First-principles data

Calculations on orthorhombic CdZn4Se4S [Imm2, orthorhombic] with the study of doping limits (r2SCAN, against HSE06's band edges) yield an n-type dopability limit below the conduction-band minimum (CBM) of -0.26 eV and a p-type pinning level E_pin − E_VBM of -0.32 eV. Calculations on rhombohedral HgCdSeS [R3m, rhombohedral] with the study of doping limits (r2SCAN, against HSE06's band edges) yield an n-type dopability limit below the conduction-band minimum (CBM) of -0.71 eV and a p-type pinning level E_pin − E_VBM of -0.19 eV. Calculations on ilmenite-type sodium bismuthate(V) with the study of doping limits (r2SCAN, against HSE06's band edges) yield an n-type dopability limit below the conduction-band minimum (CBM) of -1.53 eV and a p-type pinning level E_pin − E_VBM of 2.00 eV. With the study of doping limits (r2SCAN, against HSE06's band edges), we obtain for cubic PtIn6Ga2O8 [Fm-3m, cubic] an n-type dopability limit below the conduction-band minimum (CBM) of -0.40 eV, a p-type pinning level E_pin − E_VBM of 0.04 eV and a min(n-type doping limit below CBM, p-type doping limit above VBM) of -0.40 eV. Calculations on Li2Ti4O9 [P-3c1] with the study of doping limits (r2SCAN, against HSE06's band edges) yield an n-type dopability limit below the conduction-band minimum (CBM) of 0.29 eV and a p-type pinning level E_pin − E_VBM of 2.37 eV. With the study of doping limits (r2SCAN+rVV10, against HSE06's band edges), we obtain for monoclinic YSb3Te6 [P2_1/m, monoclinic] an n-type dopability limit below the conduction-band minimum (CBM) of 0.31 eV and a p-type pinning level E_pin − E_VBM of -0.35 eV. With the study of doping limits (r2SCAN+rVV10, against HSE06's band edges), we obtain for Pb4SnTe5 [R-3m] an n-type dopability limit below the conduction-band minimum (CBM) of 0.30 eV and a p-type pinning level E_pin − E_VBM of -0.27 eV. Calculations on monoclinic Sr3Si2As4 [C2/c, monoclinic] with the study of doping limits (r2SCAN+rVV10, against HSE06's band edges) yield an n-type dopability limit below the conduction-band minimum (CBM) of -0.62 eV and a p-type pinning level E_pin − E_VBM of -0.31 eV. Calculations on pyrite-type SnN2 with the study of doping limits (r2SCAN, against HSE06's band edges) yield an n-type dopability limit below the conduction-band minimum (CBM) of 0.32 eV, a p-type pinning level E_pin − E_VBM of -0.43 eV and a min(n-type doping limit below CBM, p-type doping limit above VBM) of -0.43 eV. With the study of doping limits (r2SCAN, against HSE06's band edges), we obtain for monoclinic Al2Se3 (aluminium selenide) [Cc, monoclinic] an n-type dopability limit below the conduction-band minimum (CBM) of 0.47 eV, a p-type pinning level E_pin − E_VBM of -0.09 eV and a higher of the two doping limits, each measured into the gap from its band edge of 0.47 eV. With the study of doping limits (r2SCAN, against HSE06's band edges), we obtain for monoclinic Na2Zn2S3 [P2_1/c, monoclinic] an n-type dopability limit below the conduction-band minimum (CBM) of 0.96 eV. Calculations on monoclinic Hg2CdTe3 [Cc, monoclinic] with the study of doping limits (r2SCAN+rVV10, against HSE06's band edges) yield an n-type dopability limit below the conduction-band minimum (CBM) of -0.43 eV, a p-type pinning level E_pin − E_VBM of -0.32 eV and a min(n-type doping limit below CBM, p-type doping limit above VBM) of -0.43 eV.